DFT results

formula  case  method  remark  log10 of the uptake rate ratio of Ir(111) to SiO2 at 150 °C  log10 of the uptake rate ratio of Ir(111) to SiO2 at 250 °C  log10 of the uptake rate ratio of Ir(111) to SiO2 at 350 °C
clean Ir(111) surface versus an a-SiO2 surface with 4.1 OH groups per nm²  initial uptake of bis(cyclopentadienyl)ruthenium with no inhibitor, precursor at 10 Pa  transition-state theory on rev-vdW-DF2//r²SCAN+rVV10 (no better than guessing on published processes)  this method missed its lab check on sticking probabilities; first steps on ideal surfaces, not a film's selectivity; one patch of a glass that a learned potential made; the slab has a lower form; this approach missed its lab check on selectivity; uptake on Ir(111) may be too high  18.1  14.6  12.2